Calculations on Ta4Co3IrGe4 [Pm, no. 6] with PET-OMat-S (machine-learned potential) yield a vt (polycrystal) of 2.599 km/s and a Debye temperature from elastic constants of 354.8 K.
With SevenNet-l3i5 (machine-learned potential), we obtain for Y2Sc6Sb3As5 [Imm2] a vt (polycrystal) of 2.527 km/s and a Debye temperature from elastic constants of 292.5 K.
With PBEsol, we obtain for CrTiCN [P4mm, no. 99] a vt (polycrystal) of 5.417 km/s and a Debye temperature from elastic constants of 861.1 K.
With MACE-MPA-0 (machine-learned potential), we obtain for Mn3FeB2C2 [Pm, no. 6] (remark: doubtful: it relaxed to a cell whose proportions differ from the given one's by over 8%) a vt (polycrystal) of 4.143 km/s and a Debye temperature from elastic constants of 704.0 K.
With MACE-MPA-0 (machine-learned potential), we obtain for NiPd3Au3In2 [Cm] a vt (polycrystal) of 1.556 km/s and a Debye temperature from elastic constants of 204.1 K.
Calculations on Zr3Fe2CoGa3 [P-6] with MACE-MPA-0 (machine-learned potential) yield a vt (polycrystal) of 2.614 km/s and a Debye temperature from elastic constants of 348.6 K.
Calculations on ordered Sn0.5Si0.5C3 [I-4, no. 82] with GFN1-xTB (tight binding) yield a vt (polycrystal) of 5.623 km/s and a Debye temperature from elastic constants of 913.1 K.
With MACE-MPA-0 (machine-learned potential), we obtain for PdPtPTe3 [C2/m, no. 12] a vt (polycrystal) of 1.562 km/s and a Debye temperature from elastic constants of 179.0 K.
With r2SCAN, we obtain for ordered Na0.25Li0.75HSe [P2, no. 3] a vt (polycrystal) of 1.509 km/s and a Debye temperature from elastic constants of 186.6 K.
With SevenNet-0 (machine-learned potential), we obtain for Ca2MgHf9N3 [P-3m1] a vt (polycrystal) of 2.598 km/s and a Debye temperature from elastic constants of 323.2 K.
Calculations on B3AlNAsP2 [Pm, no. 6] with PBEsol yield a vt (polycrystal) of 5.662 km/s and a Debye temperature from elastic constants of 809.7 K.
With PBEsol, we obtain for RaAg2SiSe4 [I222, no. 23] a vt (polycrystal) of 1.470 km/s and a Debye temperature from elastic constants of 165.4 K.
With CHGNet 0.3.0+D3(BJ) (machine-learned potential), we obtain for SrCaNi4F12 [C2/m] a vt (polycrystal) of 2.108 km/s and a Debye temperature from elastic constants of 296.9 K.
Calculations on RhPd3Au5 [Imm2, no. 44] with MACE-MPA-0 (machine-learned potential) yield a vt (polycrystal) of 1.622 km/s and a Debye temperature from elastic constants of 213.0 K.
With MACE-MPA-0 (machine-learned potential), we obtain for Fe2AsPSe2 [P21, no. 4] a vt (polycrystal) of 3.825 km/s and a Debye temperature from elastic constants of 509.1 K.
Calculations on HfUN2 [P4/mmm] with PBEsol yield a vt (polycrystal) of 3.058 km/s and a Debye temperature from elastic constants of 435.9 K.
With PET-MAD-S 1.6 (machine-learned potential), we obtain for ordered Cs0.5Rb0.5BrF [Cmcm, no. 63] a vt (polycrystal) of 1.449 km/s and a Debye temperature from elastic constants of 157.3 K.
With MACE-MPA-0 (machine-learned potential), we obtain for Nb6AlSi2C3 [Cmcm] a vt (polycrystal) of 3.528 km/s and a Debye temperature from elastic constants of 484.1 K.
With PBEsol, we obtain for Rb2CaZn2Se3S [Cm, no. 8] a vt (polycrystal) of 2.008 km/s and a Debye temperature from elastic constants of 222.5 K.
With PBEsol, we obtain for Mg6Te5Se [C2/m, no. 12] a vt (polycrystal) of 2.667 km/s and a Debye temperature from elastic constants of 301.4 K.
Calculations on ordered LiSi0.5Ge1.5As3 [P1, no. 1] with PET-MAD-S 1.6 (machine-learned potential) yield a vt (polycrystal) of 2.421 km/s and a Debye temperature from elastic constants of 283.6 K.
With PBEsol, we obtain for CdHg2Zn3Te6 [P31m, no. 157] a vt (polycrystal) of 1.631 km/s and a Debye temperature from elastic constants of 173.1 K.
With MACE-MPA-0 (machine-learned potential), we obtain for Al6SO2Se6 [Imm2, no. 44] a vt (polycrystal) of 2.618 km/s and a Debye temperature from elastic constants of 298.6 K.
With PET-OMAD-S (machine-learned potential), we obtain for ordered AgAl0.5Ga0.5Se2 [Pc, no. 7] a vt (polycrystal) of 1.764 km/s and a Debye temperature from elastic constants of 204.5 K.
Calculations on Ti2W2Ru6CoNi5 [I-42m] with PET-OMat-S (machine-learned potential) yield a vt (polycrystal) of 3.072 km/s and a Debye temperature from elastic constants of 433.9 K.
With Stillinger-Weber (force field), we obtain for ordered Cd0.5Hg0.5S0.5Se0.25Te0.25 [Amm2, no. 38] a vt (polycrystal) of 1.917 km/s and a Debye temperature from elastic constants of 210.7 K.
With PET-MAD-S 1.6 (machine-learned potential), we obtain for La6PdPt3Ge4 [C2, no. 5] a vt (polycrystal) of 1.623 km/s and a Debye temperature from elastic constants of 184.6 K.
With MACE-MPA-0 (machine-learned potential), we obtain for Mn6CoNiP8 [Cm, no. 8] a vt (polycrystal) of 4.484 km/s and a Debye temperature from elastic constants of 657.2 K.
Calculations on Ca2Ni6Cu3Ag [Imm2] with PET-OMat-S (machine-learned potential) yield a vt (polycrystal) of 2.813 km/s and a Debye temperature from elastic constants of 381.6 K.
With PBEsol, we obtain for C16N8H48BrCl3 [P1, no. 1] (remark: doubtful: the cell isn't fully relaxed) a vt (polycrystal) of 1.963 km/s and a Debye temperature from elastic constants of 316.9 K.
With PET-OMat-S (machine-learned potential), we obtain for ordered Hf0.5Ti0.5RhSi [Pmn21, no. 31] a vt (polycrystal) of 3.059 km/s and a Debye temperature from elastic constants of 410.5 K.
Calculations on ordered WMo2Al0.5Ga0.5 [Pmmm, no. 47] with r2SCAN yield a vt (polycrystal) of 3.422 km/s and a Debye temperature from elastic constants of 458.0 K.